DFT results

## AgCuZnSiTe4 (I-4)
r²SCAN+rVV10 results
shear modulus G: 21 GPa
Young's modulus: 57 GPa

## margarosanite (Ca2PbSi3O9)
r2SCAN results
shear modulus G: 40 GPa
Young's modulus: 102 GPa

## HgCd2Se3 (Imm2)
r²SCAN+rVV10 results
shear modulus G: 14 GPa
Young's modulus: 38 GPa

## LaHf3N4 (R-3m)
r2SCAN results
shear modulus G: 154.8 GPa
Young's modulus: 377 GPa

## cubic double perovskite SFMO
r2SCAN results
shear modulus G: 89 GPa
Young's modulus: 229 GPa

## Be2SnGeAs4 (I-4)
r2SCAN results
shear modulus G: 51 GPa
Young's modulus: 125 GPa

## CuAlSnS4 (P4122)
r²SCAN+rVV10 results
shear modulus G: 45 GPa
Young's modulus: 115 GPa

## ZrCd (P4/nmm)
r2SCAN results
shear modulus G: 34 GPa
Young's modulus: 91 GPa

## Li4Ba3Bi4 (Immm)
r²SCAN+rVV10 results
shear modulus G: 24 GPa
Young's modulus: 57 GPa

## GeSe2 (I-42d)
r2SCAN results
shear modulus G: 13 GPa
Young's modulus: 32 GPa
experimental value: GeSe2 (amorphous): shear modulus 10 GPa, Young's modulus 27.5 GPa

## AlN (Fm-3m)
r2SCAN results
shear modulus G: 240 GPa
Young's modulus: 558 GPa
experimental value: AlN (P63mc): shear modulus 127 GPa (ceramic); AlN (phase not stated): Young's modulus 300 GPa (ceramic, solid-phase sintered)

## Li2SrBi2 (P4/nmm)
r²SCAN+rVV10 results
shear modulus G: 18 GPa
Young's modulus: 46 GPa